1. Cd$_{3}$ZnO$_{4}$ in Pmn2$_{1}$, orthorhombic, V$_{\mathrm{Zn}}$ defect, at the chemical potential limit most favorable to the defect: r2SCAN with HSE06 band edges (remark: further charges may be stable) midgap formation energy 4.58 eV
2. In2GaF5 in C2/c, Sn on Ga's site, in the growth that favours it most: r2SCAN+rVV10 with HSE06 band edges midgap formation energy 0.91 eV
3. BaPdTeO$_{6}$ in P312, trigonal, O$_{\mathrm{i}}$ defect, atomic chemical potentials pinned by the products of host decomposition: r2SCAN with HSE06 band edges midgap formation energy 2.09 eV
4. B3 AlP, H$_{\mathrm{i}}$ defect, at the chemical potential limit most favorable to the defect: r2SCAN with HSE06 band edges midgap formation energy 1.92 eV